Computed values

crystal, symmetry, method, result, lab value
MgB2N2, R-3m, HSE06, theoretical minimum vertical gap between the valence and conduction bands 5.61 eV, -
sodium lanthanum technetium oxide (Na2LaTcO6), P21, HSE06, theoretical minimum vertical gap between the valence and conduction bands 2.64 eV; theoretical band gap including spin-orbit coupling 2.56 eV, -
AgMgBeAlTe4, I-4, HSE06, theoretical minimum vertical gap between the valence and conduction bands 2.68 eV; theoretical band gap including spin-orbit coupling 2.44 eV; theoretical density 4.85 g/cm3; E_hull (compound itself excluded from the hull) 18 meV per atom, -
potassium magnesium sulfide (K2MgS2), Ibam, HSE06, theoretical minimum vertical gap between the valence and conduction bands 4.12 eV; theoretical density 1.99 g/cm3; E_hull (compound itself excluded from the hull) -36 meV per atom, -
titania-OI, -, r2SCANh, theoretical minimum vertical gap between the valence and conduction bands 3.37 eV; theoretical density 4.65 g/cm3; E_hull (compound itself excluded from the hull) 63 meV per atom, "band gap 3.2 eV (brookite, approximate), density 4.14 g/cm³ (brookite, specific gravity of mineral)"
Mg3P2, P-3m1, HSE06, theoretical minimum vertical gap between the valence and conduction bands 2.60 eV; theoretical density 2.31 g/cm3; E_hull (compound itself excluded from the hull) 32 meV per atom, "Mg3P2 (Ia-3): band gap 1.6 eV (approximate value), density 2.055 g/cm³"
beta-GaS, P63/mmc, HSE06+D3, theoretical minimum vertical gap between the valence and conduction bands 2.76 eV; theoretical band gap including spin-orbit coupling 2.18 eV; theoretical density 4.05 g/cm3; E_hull (compound itself excluded from the hull) -86 meV per atom, "smallest direct gap 2.83 eV (single crystal, 298 K, peak position, possibly excitonic, reflection peak), band gap 2.5 eV, density 3.86 g/cm³ (298 K)"
Ba3MgTe2S3, Imm2, HSE06, theoretical minimum vertical gap between the valence and conduction bands 1.87 eV, -
lithium magnesium rhenium carbide (LiMg4ReC4), Pmmn, r2SCANh, theoretical minimum vertical gap between the valence and conduction bands 1.61 eV; theoretical density 4.22 g/cm3, -
Li2AgPO4, Pmn21, HSE06, theoretical minimum vertical gap between the valence and conduction bands 4.78 eV; theoretical density 4.06 g/cm3; E_hull (compound itself excluded from the hull) 8 meV per atom, -
ilmenite-type ZnTiO3, R-3, r2SCANh, theoretical minimum vertical gap between the valence and conduction bands 4.48 eV; theoretical density 5.23 g/cm3; E_hull (compound itself excluded from the hull) 9 meV per atom, "band gap 3.1 eV, density 5.16 g/cm³"
calcium bismuth telluride (Ca3Bi2Te6), R-3m, HSE06, theoretical minimum vertical gap between the valence and conduction bands 1.35 eV, -
bismuth zinc oxide (Bi2Zn3O6), I-43m, HSE06, theoretical minimum vertical gap between the valence and conduction bands 3.70 eV; theoretical density 5.99 g/cm3; E_hull (compound itself excluded from the hull) 46 meV per atom, -
lithium uranium fluoride (Li3UF6), Cmcm, HSE06, theoretical minimum vertical gap between the valence and conduction bands 3.26 eV; theoretical density 5.79 g/cm3, -
alpha-La2W2O9, -, HSE06, theoretical minimum vertical gap between the valence and conduction bands 4.51 eV, -
KCu2SiS2F3, P-4, HSE06, theoretical minimum vertical gap between the valence and conduction bands 2.44 eV; theoretical density 2.56 g/cm3; E_hull (compound itself excluded from the hull) 82 meV per atom, -
bismuth sulfide (Bi2S5), C2, r2SCAN+D4, theoretical minimum vertical gap between the valence and conduction bands 0.88 eV, -
Zn2AuGaSe4, I-42m, HSE06, theoretical minimum vertical gap between the valence and conduction bands 1.33 eV, -
Cs6PdGe2S8, P-1, HSE06, theoretical minimum vertical gap between the valence and conduction bands 3.00 eV; theoretical band gap including spin-orbit coupling 2.94 eV, -
marcasite-type iron diselenide, -, HSE06, theoretical minimum vertical gap between the valence and conduction bands 2.20 eV, -
ruthenium vanadium oxide (RuVO4), P-421m, r2SCANh, theoretical minimum vertical gap between the valence and conduction bands 0.75 eV; theoretical density 5.92 g/cm3; E_hull (compound itself excluded from the hull) 24 meV per atom, -
Ba4GeAs4, P-43n, HSE06, theoretical minimum vertical gap between the valence and conduction bands 1.47 eV; theoretical density 5.02 g/cm3; E_hull (compound itself excluded from the hull) -16 meV per atom, "density 5.04 g/cm³ (single crystal, measured density)"
rhenium gallium silicide (ReGaSi), I4mm, r2SCAN, theoretical minimum vertical gap between the valence and conduction bands 0.79 eV, -
gallium niobate, I41md, PBEsol, theoretical minimum vertical gap between the valence and conduction bands 1.88 eV, -